PBEsol predicts that hexagonal Tc3H (P6_3/mmc, no. 194) has a V/N of 11 Å^3/atom. r2SCAN predicts that the (-121) facet of triclinic Au2SiS3 (P-1, no. 2) has an E_surf of 0.3 J m⁻². r2SCAN predicts that orthorhombic SmTiO2N (Pmn2_1, no. 31) has a rigidity modulus of 105 GPa and a Young's modulus E of 268 GPa. r2SCAN gives GdY2Sc3O6(O2)3 (P1) a ΔH_f of -3.2 eV/atom. r2SCAN predicts that Sc2SiS (Cmcm) has a surface energy of the most stable facet and termination of 0.55 J m⁻² and a WF of the most easily formed facet in its most stable termination of 3.25 eV. r²SCAN+rVV10 predicts that tetragonal Cs2SiTe3 (P4_2/m, no. 84) has a V/N of 47 Å^3/atom. r2SCAN gives the (100) facet of orthorhombic WIr3Al3Si2 (Cmmm, no. 65) (slab: large) an E_ads of CO (r2SCAN) of -1.35 eV. r2SCAN gives Sr2Nb2O7 (P21) a net magnetization of 0.0 Bohr magnetons per atom. r2SCAN predicts that Ca2GdTaO6 (P21/c) (remark: the magnetic order is undecided) has a net magnetization of 0.7 Bohr magnetons per atom. a learned potential, on slabs that it relaxed and DFT didn't predicts that tetragonal Ba4CaHg2Si2 (I4/mcm, no. 140) (face: (0 0 1)) has an area-weighted surface energy of the Wulff shape (MLIP-relaxed slabs, no DFT relaxation) of 0.54 J m⁻², a percentage area of the dominant form in the equilibrium habit, from slabs optimised with a machine-learned interatomic potential and not DFT of 44 %, a flatness of the equilibrium crystal shape from slabs relaxed with a machine-learning potential rather than DFT of 1.09, a Wulff shape elongation (MLIP-relaxed slabs, no DFT relaxation) of 1, an equilibrium morphology sphericity (slabs optimised by ML potential, not by DFT) of 0.96 and a proportion of the equilibrium habit covered by {001} faces, based on MLP-relaxed slabs without DFT re-relaxation of 7 %. r2SCAN predicts that orthorhombic MgZn2O3 (Cmc2_1, no. 36) has a ΔH_f of -2.0 eV/atom. r2SCAN gives cubic TiV2O7 (Pa-3, no. 205) an ionisation energy of a hydrogen-like donor of 8.9 meV, a donor Bohr radius of 18.2 Å and a total (electronic + ionic) dielectric constant ε_0 for screening of a point charge of 44.6. r2SCAN gives the (0001) facet of rhombohedral Gd6WO12 (R-3, no. 148) a r2SCAN energy change on adsorption of H2 without dissociation of -0.10 eV. r²SCAN+U gives Ni10Co5O16 (R-3m) a ΔH_f of -1.2 eV/atom. the study of doping limits (r²SCAN+rVV10, against HSE06's band edges) gives Li3In3SiTe4Se4 (P2) a p-type pinning level E_pin − E_VBM of 0.93 eV, a depth of the n-type pinning level below the bottom of the conduction band of 0.98 eV and a doping limit (lesser of n-type and p-type) of 0.93 eV. r2SCAN gives tetragonal aluminium antimonate (AlSbO4) (P-42_1m, no. 113) a net magnetization of 0.0 Bohr magnetons per atom.